| formula | symmetry | functional | remark | result | experiment |
|---|---|---|---|---|---|
| LiSb3O8 | P2_1/c | DFT (r2SCAN) | - | ε∞ 3.97; ionic part of the relative permittivity 7.30; refractive index n 1.99; double refraction 0.077; sub-bandgap reflectance 0.110; electronic polarizability 16.1 Å³ per formula unit | - |
| calcium hafnium oxide Ca2HfO4 | Pbam | DFT (r2SCAN) | - | ε∞ 3.74; ionic part of the relative permittivity 13.5; refractive index n 1.93; double refraction 0.081; sub-bandgap reflectance 0.101; electronic polarizability 10.5 Å³ per formula unit | - |
| Tl(IO3)3 | R-3 | hybrid DFT (HSE06) | - | ε∞ 4.02; refractive index n 2.00; double refraction 0.170; sub-bandgap reflectance 0.112; electronic polarizability 23.6 Å³ per formula unit | - |
| lanthanum bismuth sulfide LaBiS3 | P2_1/m | r2SCAN and r2SCAN+rVV10 | - | ε∞ 8.97; ionic part of the relative permittivity 28.8; refractive index n 3.00; double refraction 0.226; sub-bandgap reflectance 0.249; electronic polarizability 22.5 Å³ per formula unit | - |
| ZnIn2SnF6 | R-3 | hybrid DFT (HSE06) | - | ε∞ 4.71; refractive index n 2.17; double refraction 0.672; sub-bandgap reflectance 0.136; electronic polarizability 21.1 Å³ per formula unit | - |
| Ag4TiSe4 | I-42m | r2SCAN and r2SCAN+rVV10 | has imaginary modes | ε∞ 7.85; refractive index n 2.80; double refraction 0.056; sub-bandgap reflectance 0.225; electronic polarizability 36.3 Å³ per formula unit; maximum polar LO phonon wavenumber 315 cm-1 | - |
| MgCl2·H2O | Pnma | hybrid DFT (HSE06) | - | ε∞ 2.55; refractive index n 1.60; double refraction 0.029; sub-bandgap reflectance 0.053; electronic polarizability 7.27 Å³ per formula unit | - |
| gadolinium copper oxide GdCuO3 | R-3c | hybrid DFT (HSE06) | - | ε∞ 9.44; refractive index n 3.07; double refraction 0.186; sub-bandgap reflectance 0.259; electronic polarizability 9.54 Å³ per formula unit | - |
| monoclinic ZnAs2 | - | DFT (r2SCAN) | - | ε∞ 11.5; ionic part of the relative permittivity 1.37; refractive index n 3.38; double refraction 0.398; sub-bandgap reflectance 0.296; electronic polarizability 12.9 Å³ per formula unit | - |
| barium bismuth oxide BaBi2O4 | C2/m | r2SCAN and r2SCAN+rVV10 | - | ε∞ 4.69; ionic part of the relative permittivity 14.8; refractive index n 2.17; double refraction 0.217; sub-bandgap reflectance 0.136; electronic polarizability 17.4 Å³ per formula unit | - |
| cubic Cr3B7O13Br | - | hybrid DFT (HSE06) | - | ε∞ 3.37; refractive index n 1.83; double refraction 0.000; sub-bandgap reflectance 0.087; electronic polarizability 23.6 Å³ per formula unit | - |
| CaGeSiO5 | C2/c | DFT (r2SCAN) | - | ε∞ 3.27; ionic part of the relative permittivity 7.36; refractive index n 1.81; double refraction 0.045; sub-bandgap reflectance 0.083; electronic polarizability 8.89 Å³ per formula unit | - |
| ilmenite-type LiNbO3 | R-3 | hybrid DFT (HSE06) | - | ε∞ 3.95; refractive index n 1.99; double refraction 0.353; sub-bandgap reflectance 0.109; electronic polarizability 6.60 Å³ per formula unit | LiNbO3 (R3c): electronic permittivity 4.5 (single crystal, at 1060 nm, square of refractive index at 1.06 um), size of the birefringence 0.09 (single crystal, at 589 nm); LiNbO3 (trigonal, R3c): refractive index 2.286 (at 633 nm) |
| double perovskite Bi2NiMnO6 | P2_1/c | hybrid DFT (HSE06) | - | ε∞ 7.32; refractive index n 2.71; double refraction 0.087; sub-bandgap reflectance 0.212; electronic polarizability 18.8 Å³ per formula unit | - |
| calcium aluminum tantalum oxide Ca2AlTaO6 | P2_1/c | hybrid DFT (HSE06) | - | ε∞ 3.81; refractive index n 1.95; double refraction 0.012; sub-bandgap reflectance 0.104; electronic polarizability 12.8 Å³ per formula unit | - |
| AuSbSe | C2/c | r2SCAN and r2SCAN+rVV10 | - | ε∞ 25.7; ionic part of the relative permittivity 4.98; refractive index n 5.07; double refraction 0.931; sub-bandgap reflectance 0.449; electronic polarizability 15.7 Å³ per formula unit | - |